Calculated properties

With WC, we obtain for Ni1 Pd2 Sc1 (space group P4/mmm, #123) (NSP calculation) (remark: doubtful: it includes the strain energy of another functional's geometry) an energy relative to the ferromagnetic start of 0.79 meV per Ni atom.